Q: What does r²SCAN+rVV10 give for BiSb2 in P-3m1?
A: The mean interband ε2 from 800 to 2500 nm is 67.

Task: estimate the r2SCAN meta-GGA result for Ir1 Pd5 Ti2 in Pbam, no. 55.
Answer: mean interband ε2 from 800 to 2500 nm 32

Task: estimate the r2SCAN meta-GGA result for Al6 Sc1 Ti1 in P$\bar{6}$m2, no. 187.
Answer: mean interband ε2 from 800 to 2500 nm 40

Task: estimate the r2SCAN meta-GGA result for LaNbSn in P4/nmm.
Answer: mean interband ε2 from 800 to 2500 nm 18

Task: estimate the r2SCAN meta-GGA result for Mg1 Pd4 Sc1 Sn2 in R$\bar{3}$m, no. 166.
Answer: mean interband ε2 from 800 to 2500 nm 17

Q: What does r2SCAN meta-GGA give for YZr2Zn3 in P4/mmm?
A: The mean interband ε2 from 800 to 2500 nm is 26.

Q: What does r2SCAN meta-GGA give for Zr3Ru4Al in R-3m?
A: The mean interband ε2 from 800 to 2500 nm is 21.

Q: What does r2SCAN meta-GGA give for Sc4OsCd3 in P4/mmm?
A: The mean interband ε2 from 800 to 2500 nm is 15.

Task: estimate the r2SCAN meta-GGA result for Ag3 Al4 in R3m, no. 160.
Answer: mean interband ε2 from 800 to 2500 nm 92

Q: What does r2SCAN meta-GGA give for Rh1 Si1 Y1 in P4/nmm, no. 129?
A: The mean interband ε2 from 800 to 2500 nm is 30.

Q: What does r2SCAN meta-GGA give for Mg3ZnSn2 in Ibam?
A: The mean interband ε2 from 800 to 2500 nm is 15.

Task: estimate the r2SCAN meta-GGA result for Au1 Cu2 Pd6 in Fmmm, no. 69.
Answer: mean interband ε2 from 800 to 2500 nm 40

Task: estimate the r2SCAN meta-GGA result for Ru5GaAl6 in Immm.
Answer: mean interband ε2 from 800 to 2500 nm 27

Task: estimate the r2SCAN meta-GGA result for Al8 Ge1 Ir2 in C2/m, no. 12.
Answer: mean interband ε2 from 800 to 2500 nm 21

Task: estimate the r2SCAN meta-GGA result for B1 Sb6 Ti10 in P$\bar{3}$1m, no. 162.
Answer: mean interband ε2 from 800 to 2500 nm 36

Task: estimate the r²SCAN+rVV10 result for Y6Sb2Te3Se in C2/m.
Answer: mean interband ε2 from 800 to 2500 nm 15

Q: What does r2SCAN meta-GGA give for Al3 Mo1 Zr4 in P4/mmm, no. 123?
A: The mean interband ε2 from 800 to 2500 nm is 43.

Q: What does r2SCAN meta-GGA give for Au1 C1 Rh1 Y2 in P4/mmm, no. 123?
A: The mean interband ε2 from 800 to 2500 nm is 20.

Q: What does r2SCAN meta-GGA give for Ge2 Te2 Zr5 in Cmce, no. 64?
A: The mean interband ε2 from 800 to 2500 nm is 40.

Q: What does r2SCAN meta-GGA give for Au4 Ge3 Sr2 Zn1 in P$\bar{4}$m2, no. 115?
A: The mean interband ε2 from 800 to 2500 nm is 28.

Q: What does r2SCAN meta-GGA give for Mn5 Rh1 in Cmmm, no. 65?
A: The mean interband ε2 from 800 to 2500 nm is 27.

Q: What does r2SCAN meta-GGA give for Al1 Ga2 Hf2 in Fdd2, no. 43?
A: The mean interband ε2 from 800 to 2500 nm is 29.

Q: What does r2SCAN meta-GGA give for Au4 Mg2 Pd3 in C2/m, no. 12?
A: The mean interband ε2 from 800 to 2500 nm is 33.

Task: estimate the r2SCAN meta-GGA result for Ba2Pt6SnGe in C2/m.
Answer: mean interband ε2 from 800 to 2500 nm 31

Q: What does r2SCAN meta-GGA give for Ni1 Sc5 Zn4 in P4/mmm, no. 123?
A: The mean interband ε2 from 800 to 2500 nm is 14.

Task: estimate the r2SCAN meta-GGA result for Cu1 Ni1 Rh1 Zr1 in Pmmm, no. 47.
Answer: mean interband ε2 from 800 to 2500 nm 18

Task: estimate the r2SCAN meta-GGA result for Nb5AlP2 in I4/mcm.
Answer: mean interband ε2 from 800 to 2500 nm 38

Q: What does r2SCAN meta-GGA give for HfTiNi2 in P21/m?
A: The mean interband ε2 from 800 to 2500 nm is 43.

Q: What does r²SCAN+rVV10 give for Ba3 La3 Se8 Y1 in R$\bar{3}$m, no. 166?
A: The mean interband ε2 from 800 to 2500 nm is 1.5.

Task: estimate the r²SCAN+U result for platinum cobalt oxide in R$\bar{3}$m, no. 166.
Answer: mean interband ε2 from 800 to 2500 nm 9.0

Q: What does r2SCAN meta-GGA give for Ba2 Cu1 Si1 in Amm2, no. 38?
A: The mean interband ε2 from 800 to 2500 nm is 10.

Task: estimate the r2SCAN meta-GGA result for As1 Sc4 Te3 in I4/mmm, no. 139.
Answer: mean interband ε2 from 800 to 2500 nm 12